Calculated properties

We ran PBEsol on r²SCAN geometries on vacancy-assisted Pt migration in molybdenum monophosphide [P6̄m2] (on P's site, paired with a vacancy of P) (remark: not checked against measurements) and found that its solute–vacancy binding energy (positive = attractive) is 0.14 eV.
When the etch step (*NH)SiF(CH3)2 + HF(g) → *NH2 + SiF2(CH3)2(g) (HF breaking the last Si-N back bond) on α-cristobalite SiO2(101) with 4.9 single silanols per nm² (1.63 nm² cell) is calculated with rev-vdW-DF2//r²SCAN+rVV10 (remark: not checked against measurements), the binding energy of the reactant to the surface (negative if bound) is -0.37 eV, the energy of reaction for infinitely separated reactants and products is -0.57 eV, the final-state energy relative to the separated reactants (products still adsorbed) is -1.00 eV and the desorption energy of the gas-phase product is 0.42 eV.